Q: What does MS2 give for orthorhombic SnGeTi₂O₈ (#47) (-0.8% uniaxial deformation along [001]) (remark: doubtful: it includes the strain energy of another functional's geometry)?
A: The energy relative to the unstrained cell is 1.388 meV/atom.

Task: estimate the PET-OMat-S (machine-learned potential) result for cubic MnAl₂ (#225).
Answer: formation energy 0.06 eV per atom

Task: estimate the PET-MAD-S 1.6 (machine-learned potential) result for hexagonal AlWTiC (#186).
Answer: energy relative to the P-3m1 order -98.41 meV/atom

Q: What does PET-MAD-S 1.6 (machine-learned potential) give for monoclinic Si₆Ge₃CSn₂ (#8) (-0.75% equibiaxial strain in (001))?
A: The volume is 20.8 Å³ per atom.